Formula	System	Theory	Remark	Transition level below conduction band (+1/-1) [eV]
substitutional Cl at the O site in amorphous InGaZnO₄ quenched at 270 K/ps	O site, original bond lengths 1.84 Å (Ga), 2.05 Å (Zn), 2.14 Å (In), 2.18 Å (Zn)	hybrid DFT (HSE06)	a learned potential made the glass; not checked against measurements; one site in one model	-0.44